DFT results

DFT (r2SCAN) gives an In atom (neighbours O at 2.05, 2.06, 2.06 and 2.07 Å; H at 1.98 Å; nearest metal Zn at 2.98 Å; 1.98 Å from the defect) at interstitial H (charge 0; as H on metal; nearest metals Zn at 1.6 Å, In at 2.0 Å, Zn at 2.5 Å, Zn at 2.7 Å and Ga at 3.0 Å) in amorphous InGaZnO4 (remark: a learned potential made the glass; the structure isn't a minimum in HSE06; this method's Ga and In couplings were 30 to 70% too small in two measured radicals; the isotropic part lacks core polarization; this form is never the stable one in HSE06) a ¹¹⁵In Fermi contact hyperfine coupling of -217 MHz, a weakest principal hyperfine coupling to the indium-115 nucleus of -198 MHz, a principal hyperfine parameter Aii of ¹¹⁵In (second largest in magnitude) of -221 MHz and a largest-magnitude principal value of the ¹¹⁵In hyperfine tensor of -234 MHz.